Simulation summary

We ran DFT-PBEsol on HfZr₂NbO₈ (Pmm2, orthorhombic) (remark: doubtful) and found that its electronic DOS in a window of about ±0.4 eV centered on the Fermi energy is 0.257 states/eV per atom.

When ThCu₄Al₈ (I4/mmm, tetragonal) is calculated with AM05, the electronic DOS in a window of about ±0.4 eV centered on the Fermi energy is 0.394 states/eV per atom.

We ran DFT-PBEsol on Hf2NbTiO8 (P-4m2) (remark: doubtful) and found that its electronic DOS in a window of about ±0.4 eV centered on the Fermi energy is 0.342 states/eV per atom.

When SnSi11 (C222) (+1.6% biaxial strain in the (001) plane) is calculated with GFN1-xTB (tight binding), the electronic DOS in a window of about ±0.4 eV centered on the Fermi energy is 0.515 states/eV per atom, the E(ε) − E(0) is 6.730 meV atom⁻¹ and the half-trace of the in-plane stress tensor (compression negative) is 3.787 GPa.